First-principles data

When Fe(Ga)-N(i) in GaN (charge +1, spin 5/2, about C1 symmetry, nucleus: Fe with 5 N at 1.90 to 2.03 Å, part of the defect and with the most spin) is calculated with PBEsol on HSE06 geometries (remark: transition-metal guests' couplings missed their lab check; a state with opposed spins is lower; not HSE06's ground state; the orbital term is left out, and may be large), the ⁵⁷Fe isotropic HFC constant is -7.85 MHz and the axial component T of the ⁵⁷Fe hyperfine tensor (A∥ = a_iso + 2T) is 2.69 MHz.